Calculated properties

Compound; Space group; Case; Method; Remark; Result
interstitial Cd atom in organosilicate glass (SiCOH) with 25% CH2 bridges; -; charge q = 0, average of all cells; r²SCAN; the glass is a bond-switching model; "Bader charge of cadmium (Cd) at the beginning of the diffusion hop 0.08 e; net spin moment at the initial site of the migration path 0 Bohr magnetons; first-neighbor distance of Cd at the starting point of the migration path 3.26 Å; E_strain(IS) of the amorphous host, migration 0.00 eV"
cadmium interstitial in amorphous InGaZnO4; -; for q = +2, averaged over cells with only the lowest-energy site of each counted; r²SCAN; a learned potential made the glass; "atoms-in-molecules (AIM) charge on Cd 1.29 e; total spin moment M_tot 0 Bohr magnetons"
indium arsenide; No. 216; substitutional Cd solute on the In site at a coherent (111) twin boundary, rotational twin, charge state -1; r²SCAN; -; "QTAIM charge of Cd in the site adjacent to the fault plane 0.57 e; nearest-neighbour distance of Cd at the site closest to the fault plane 2.638 Å; QTAIM charge of Cd at a site remote from the fault 0.56 e; Cd nearest-neighbour distance far from the fault plane 2.635 Å"
Nb; Im-3m; Cd on Nb's site at the top of the slip by 1/2[1-11] on (110); r²SCAN; -; "QTAIM charge of Cd in the site adjacent to the fault plane -0.75 e; nearest-neighbour distance of Cd at the site closest to the fault plane 2.887 Å; QTAIM charge of Cd at a site remote from the fault -0.80 e; Cd nearest-neighbour distance far from the fault plane 2.943 Å; ΔV_rel at a site remote from the fault plane 1.8 Å3"
ruthenium; No. 194; cadmium on the ruthenium sublattice at the γus configuration for (0001) slip by 1/3[1-100]; r²SCAN; -; "QTAIM charge of Cd in the site adjacent to the fault plane 0.25 e; nearest-neighbour distance of Cd at the site closest to the fault plane 2.693 Å; QTAIM charge of Cd at a site remote from the fault 0.26 e; Cd nearest-neighbour distance far from the fault plane 2.722 Å; ΔV_rel at a site remote from the fault plane 4.8 Å3"
an extra Cd atom in fluorosilicate glass (SiOF) with 7% F; -; charge 0, mean over cells; r²SCAN; the glass is a bond-switching model; "Bader charge of cadmium (Cd) at the beginning of the diffusion hop 0.13 e; net spin moment at the initial site of the migration path 0 Bohr magnetons; first-neighbor distance of Cd at the starting point of the migration path 3.13 Å; E_strain(IS) of the amorphous host, migration 0.02 eV"
individual Cd atom on free-standing graphene with a pore-6 defect (six atoms of one ring removed), its 6 edge atoms each decorated with a single H; -; relaxed adsorption geometry; r2SCAN+rVV10; -; "atoms-in-molecules (AIM) charge on Cd 0.07 e; Hirshfeld atomic spin moment, Cd 0.00 Bohr magnetons; total spin moment M_tot 0 Bohr magnetons; shortest Cd–H interatomic distance 3.11 Å; shortest Cd–C interatomic distance 3.71 Å"
one Cd atom on free-standing monolayer h-BN with a six-atom hole (one ring); -; where it lands; r2SCAN+rVV10; -; "atoms-in-molecules (AIM) charge on Cd 0.75 e; Hirshfeld atomic spin moment, Cd 0.36 Bohr magnetons; total spin moment M_tot 2 Bohr magnetons; shortest Cd–N interatomic distance 2.21 Å"
silver; No. 225; cadmium on the silver sublattice at the γus configuration for (111) slip by 1/6[11-2]; r²SCAN; -; "QTAIM charge of Cd in the site adjacent to the fault plane 0.33 e; nearest-neighbour distance of Cd at the site closest to the fault plane 2.855 Å; QTAIM charge of Cd at a site remote from the fault 0.33 e; Cd nearest-neighbour distance far from the fault plane 2.916 Å; ΔV_rel at a site remote from the fault plane 2.6 Å3"
one Cd atom on free-standing monolayer 1H-WSe2 with one W vacancy; -; where it lands from below; r2SCAN+rVV10; -; "atoms-in-molecules (AIM) charge on Cd 0.81 e; Hirshfeld atomic spin moment, Cd 0.05 Bohr magnetons; total spin moment M_tot 2 Bohr magnetons; shortest Cd–Se interatomic distance 2.71 Å"
an extra Cd atom in organosilicate glass (SiCOH) with two methyl groups to three Si; -; charge +2, mean over cells' lowest sites; r²SCAN; the glass is a bond-switching model; "atoms-in-molecules (AIM) charge on Cd 1.41 e; total spin moment M_tot 0 Bohr magnetons"
one cadmium atom on an unsupported, defect-free monolayer of 1T-ZrS2; -; relaxed adsorption geometry; r2SCAN+rVV10; -; "atoms-in-molecules (AIM) charge on Cd 0.35 e; Hirshfeld atomic spin moment, Cd 0.00 Bohr magnetons; total spin moment M_tot 0 Bohr magnetons; shortest Cd–S interatomic distance 2.98 Å"
gallium phosphide; No. 216; cadmium on a gallium site at an antiphase domain boundary lying on (110), with an in-plane translation away from the ideal structure, q = -1; r2SCAN (VASP); -; "QTAIM charge of Cd in the site adjacent to the fault plane 0.4 e; d_min(Cd–Ga) at the site closest to the fault plane 2.473 Å; Cd off-site displacement (site nearest the fault plane) 0.03 Å; QTAIM charge of Cd at a site remote from the fault 0.6 e; d_min(Cd–P) far from the fault 2.493 Å; off-site shift Δr(Cd) at a site remote from the fault 0.00 Å"
monoclinic zirconia; No. 14; Cd incorporated on the Zr sublattice, charge 0, atom: Cd with 6 O at 2.15 to 2.43 Å, part of the defect; r²SCAN; -; Cd Bader charge q (ground state) 1.34 e
cadmium interstitial in hydrogenated silicon nitride glass (SiN:H), 20 at.% hydrogen; -; for q = +1, averaged over cells with only the lowest-energy site of each counted; r²SCAN; "the glass is a bond-switching model; the guest binds to a flaw of the glass in some cells"; "atoms-in-molecules (AIM) charge on Cd 0.68 e; total spin moment M_tot 1 Bohr magnetons"